Computed values

When tetrakis(dimethylamido)zirconium adsorbed on a full inhibitor layer of bis(dimethylamino)dimethylsilane (bound by SiMe2(NMe2)2 + H* → SiC4H12N* + C2H7N; 2.1 per nm²) on amorphous SiO2 with 4.1 OH per nm² (1.45 nm² cell, gas at 10 Pa) is calculated with transition-state theory on rev-vdW-DF2//r2SCAN+rVV10 (remark: not checked against measurements; one patch of a glass that a learned potential made; the slab has a lower form; with estimated vibrations), the log10(θ) at adsorption-desorption equilibrium for the intact molecule, 250 °C, reactions ignored is -9.7.

We ran transition-state theory on optB88-vdW//r2SCAN+rVV10 on WF6 adsorbed on Cu2O(100) model of the Cu native oxide, with 5.6 bridging OH sites per nm² (1.43 nm² slab cell, gas phase at 10 Pa) (remark: not checked against measurements) and found that its log10(θ) at adsorption-desorption equilibrium for the intact molecule, 250 °C, reactions ignored is -7.9.

We ran transition-state theory on r2SCAN+rVV10 on Mo(CO)6 adsorbed on β-Si3N4(0001) (surface coverage per nm²: 6.0 Cl, 6.0 NH) (1.50 nm² slab cell, gas phase at 10 Pa) (remark: not checked against measurements) and found that its log10(θ) at adsorption-desorption equilibrium for the intact molecule, 250 °C, reactions ignored is -9.8.

We ran transition-state theory on r2SCAN+rVV10 on 1-hexyne adsorbed on amorphous HfO2 surface with an OH density of 6.7 nm⁻² (1.19 nm² slab cell, gas phase at 10 Pa) (remark: not checked against measurements; one patch of a glass that a learned potential made) and found that its log10(θ) at adsorption-desorption equilibrium for the intact molecule, 250 °C, reactions ignored is -4.1.

When tetrakis(dimethylamido)zirconium adsorbed on a full inhibitor layer of butanethiol (bound by BuSH → C4H9S* + ½ H2; 5.6 per nm²) on bare TiN(100) (1.78 nm² cell, gas at 10 Pa) is calculated with transition-state theory on optB88-vdW//r2SCAN+rVV10 (remark: not checked against measurements; the reference layer relaxed to a lower form; with estimated vibrations), the log10(θ) at adsorption-desorption equilibrium for the intact molecule, 250 °C, reactions ignored is -8.7.

We ran transition-state theory on rev-vdW-DF2//r2SCAN+rVV10 on MoO2Cl2 adsorbed on a full inhibitor layer of bis(dimethylamino)dimethylsilane (bound by SiMe2(NMe2)2 → SiC4H12N* + C2H6N*; 1.3 per nm²) on bare W(110) (1.48 nm² cell, gas at 10 Pa) (remark: not checked against measurements; with estimated vibrations) and found that its log10(θ) at adsorption-desorption equilibrium for the intact molecule, 400 °C, reactions ignored is 0.0.

When Mo(CO)6 adsorbed on a full inhibitor layer of CF3COOH (bound by CF3COOH + OH* → C2O2F3* + H2O; 3.6 per nm²) on amorphous Al2O3 surface with an OH density of 7.2 nm⁻² (1.11 nm² slab cell, gas phase at 10 Pa) is calculated with transition-state theory on rev-vdW-DF2//r2SCAN+rVV10 (remark: not checked against measurements; one patch of a glass that a learned potential made; the slab has a lower form; with estimated vibrations), the log10(θ) at adsorption-desorption equilibrium for the intact molecule, 250 °C, reactions ignored is -8.9.

When RuO4 adsorbed on a full inhibitor layer of acetylacetone (enol) (bound by Hacac → C5H7O2* + ½ H2; 2.5 per nm²), less one molecule per cell, on pristine Ru(0001) (1.57 nm² slab cell, gas phase at 10 Pa) is calculated with transition-state theory on r2SCAN+rVV10 (remark: not checked against measurements; with estimated vibrations), the log10(θ) at adsorption-desorption equilibrium for the intact molecule, 250 °C, reactions ignored is 0.0.

When RuO4 adsorbed on a full inhibitor layer of iodoethane (bound by EtI → C2H5* + I*; 2.7 per nm²) on pristine Cu(111) (1.48 nm² slab cell, gas phase at 10 Pa) is calculated with transition-state theory on rev-vdW-DF2//r2SCAN+rVV10 (remark: not checked against measurements; with estimated vibrations), the log10(θ) at adsorption-desorption equilibrium for the intact molecule, 250 °C, reactions ignored is 0.0.

We ran transition-state theory on rev-vdW-DF2//r2SCAN+rVV10 on (1-ethyl-1,4-cyclohexadiene)(ethylbenzene)ruthenium adsorbed on AlN(0001), with NH2 on three in four of the top Al atoms and NH3 on the rest (1.00 nm² cell, gas at 10 Pa) (remark: not checked against measurements; crowded by its periodic images; the polar slab has an unscreened field) and found that its log10(θ) at adsorption-desorption equilibrium for the intact molecule, 250 °C, reactions ignored is -7.3.

We ran transition-state theory on HSE06-D3(BJ)//r2SCAN+rVV10 on MoCl5 adsorbed on a full inhibitor layer of acetic acid (bound by AcOH + OH* → C2H3O2* + H2O; 4.1 per nm²) on amorphous TiO2 surface with an OH density of 4.1 nm⁻² (1.46 nm² slab cell, gas phase at 10 Pa) (remark: not checked against measurements; one patch of a glass that a learned potential made; with estimated vibrations) and found that its log10(θ) at adsorption-desorption equilibrium for the intact molecule, 400 °C, reactions ignored is -6.7.

We ran transition-state theory on rev-vdW-DF2//r2SCAN+rVV10 on bis(acetylacetonato)dioxomolybdenum adsorbed on a full inhibitor layer of (dimethylamino)trimethylsilane (bound by SiMe3(NMe2) → SiC5H14N* + ½ H2; 2.0 per nm²), less one molecule per cell, on pristine Mo(110) (1.54 nm² slab cell, gas phase at 10 Pa) (remark: not checked against measurements; its electronic state is in doubt; with estimated vibrations) and found that its log10(θ) at adsorption-desorption equilibrium for the intact molecule, 250 °C, reactions ignored is 0.0.

When MoO2Cl2 adsorbed on a full inhibitor layer of bis(dimethylamino)dimethylsilane (bound by SiMe2(NMe2)2 → SiC6H17N2* + ½ H2; 1.2 per nm²), less one molecule per cell, on bare Pt(111) (1.67 nm² cell, gas at 10 Pa) is calculated with transition-state theory on r2SCAN+rVV10 (remark: not checked against measurements; with estimated vibrations), the log10(θ) at adsorption-desorption equilibrium for the intact molecule, 400 °C, reactions ignored is -1.7.

We ran transition-state theory on ωB97M-V//r2SCAN+rVV10 on tetrakis(dimethylamido)hafnium adsorbed on a full inhibitor layer of aniline (bound by aniline + OH* → C6H6N* + H2O; 2.3 per nm²) on hydroxylated m-ZrO2(-111), bridging OH coverage 4.5 nm⁻² (1.33 nm² slab cell, gas phase at 10 Pa) (remark: not checked against measurements; it binds more strongly between the inhibitors; rates may be too high at low temperature; with estimated vibrations) and found that its log10(θ) at adsorption-desorption equilibrium for the intact molecule, 250 °C, reactions ignored is -5.7.

When aniline adsorbed on pristine NiSi(010) in the Pnma setting, where b is the smallest lattice parameter (1.13 nm² slab cell, gas phase at 10 Pa) is calculated with transition-state theory on rev-vdW-DF2//r2SCAN+rVV10 (remark: not checked against measurements; the slab has a lower form), the log10(θ) at adsorption-desorption equilibrium for the intact molecule, 250 °C, reactions ignored is 0.0.

When (dimethylamino)trimethylsilane adsorbed on H-terminated Si(100)-(2×1), one H per surface dimer atom (1.18 nm² slab cell, gas phase at 10 Pa) is calculated with transition-state theory on ωB97M-V//r2SCAN+rVV10 (remark: not checked against measurements), the log10(θ) at adsorption-desorption equilibrium for the intact molecule, 250 °C, reactions ignored is -8.5.